Calculated properties

RPBE run on diffusion of the pair of substitutional Ge and a vacancy on Al sites along the Σ5 (310)[001] symmetric tilt grain boundary in CsCl-type IrAl (remark: not checked against measurements) finished: diffusion barrier along [001] = 1.11 eV, diffusion barrier along [1-30] = 3.51 eV, lowest-direction migration energy relative to bulk = -1.19 eV, migration barrier in the easiest direction minus the bulk's, plus the segregation energy = -1.72 eV
PBEsol on r2SCAN geometries run on RuSi (space group Pm-3m, cubic), cobalt diffusion via vacancies, Si-site substitutional–vacancy pair, vacancy also on the Si site (remark: not checked against measurements; a structure wasn't relaxed in its final electronic state; activation energies built on it missed their lab check) finished: migration barrier in all three dimensions = 3.31 eV, highest saddle-point energy for solute jumps, relative to the most stable solute–vacancy pair = 3.31 eV
optB86b-vdW on r2SCAN geometries run on NW (space group Pm-3m, cubic), migration of the tantalum interstitial (remark: not checked against measurements) finished: diffusion barrier along [001] = 7.65 eV, E_m (3D), upper bound = 7.65 eV, solution energy at the highest saddle point, relative to bulk Ta = 6.83 eV
optB86b-vdW on r2SCAN geometries run on Si2Ti (space group Cmcm, orthorhombic), migration of the tin interstitial, axes a < c < b (remark: not checked against measurements) finished: diffusion barrier along [001] = 2.14 eV, E_m in the (010) plane = 2.19 eV, migration barrier in all three dimensions = 3.06 eV, solution energy at the highest saddle point, relative to bulk Sn = 7.90 eV